Computed values

Cu2Ge4SbAs5 (Cm); PBEsol; volume 22.8 Å³/atom
HfPtAg2 (I4/mmm); LDA; volume 16.4 Å³/atom